First-principles data

alpha-quartz SiO2 (P3221), Ge on Si's site next to interstitial Cu, charge 0, spin 1/2, about C1 symmetry, nucleus: O with 1 Si at 1.60 Å and 1 Ge at 1.76 Å, 3.75 Å from the atom with the most spin | r2SCAN on HSE06 geometries (remark: this charge is never the stable one; in a test radical the isotropic part was over 25% off the all-electron value) | isotropic ¹⁷O hyperfine coupling a -19.8 MHz | axial ¹⁷O hyperfine coupling b (A∥ = a + 2b) -3.58 MHz